HSE06 on r2SCAN geometries gives an In atom (neighbours O at 2.06, 2.10 and 2.16 Å; nearest metal In at 3.28 Å; 2.38 Å from the defect) with the most spin in its sphere at an O vacancy (charge +1; the missing O was bonded to 3 In and 1 Ga; nearest metals Ga at 2.2 Å, In at 2.3 Å, In at 2.4 Å, In at 2.8 Å and In at 3.0 Å) in low-density amorphous structure of InGaZnO₄ at 5.53 grams per cubic centimetre (remark: not checked against measurements; a learned potential made the glass; this method's Ga and In couplings were 30 to 70% too small in two measured radicals; the isotropic part lacks core polarization; this form is never the stable one in HSE06) an isotropic ¹¹⁵In hyperfine coupling of 5503 MHz, a principal ¹¹⁵In hyperfine value (smallest in size) of 5392 MHz, a principal ¹¹⁵In hyperfine value (middle in size) of 5399 MHz and a principal ¹¹⁵In hyperfine value (largest in size) of 5719 MHz.